HfZrN2 (P4/mmm) | RPBE | E_form -1.5 eV per atom
RuNiCu (P3m1) | PET-OMat-S (machine-learned potential) | lowest zone-center optical phonon frequency (negative if imaginary) 108.4 1/cm